methylated amorphous SiO2 (a model of SiOCH), with 2.8 Si-CH3 and 1.4 OH per nm², reaction O-H* + HBpin → O-B(pin)* + H2 (HBpin = pinacolborane), 1.45 nm² cell, gas at 10 Pa
functional: transition-state theory on rev-vdW-DF2//r2SCAN+rVV10
remark: not checked against measurements; one patch of a glass that a learned potential made; the slab may have a lower form
kB T² d ln k_des/dT for the gaseous product at 250 °C: 0.00 eV
common logarithm of k_des in s⁻¹ for the volatile product at 250 °C: 11.8

amorphous Si₃N₄, surface groups: 4.3 NH₂/nm² + 4.3 NH/nm², reaction Ru(chd)(CO)3 → Ru(chd)(CO)2* + CO (Ru(chd)(CO)3 = tricarbonyl(1,3-cyclohexadiene)ruthenium), 1.16 nm² slab cell, gas phase at 10 Pa
functional: transition-state theory on optB88-vdW//r2SCAN+rVV10
remark: not checked against measurements; its edge-sharing tetrahedra may be unusually reactive; one patch of a glass that a learned potential made; the slab has a lower form
kB T² d ln k_des/dT for the gaseous product at 250 °C: 0.14 eV
common logarithm of k_des in s⁻¹ for the volatile product at 250 °C: 12.7